Computed values

MACE-MPA-0 (machine-learned potential) run on ordered W₀.₅Mo₀.₅N (space group Imm2), -2.4% uniaxial strain along [010] finished: strain-induced change in total energy = 15.06 meV/atom, applied uniaxial stress (σ > 0 for tension) = -20.12 GPa
PET-OMat-S (machine-learned potential) run on Zn2SeTe (space group P3m1), +1.5% biaxial strain in the (11-20) plane finished: volume = 27.1 Å3/atom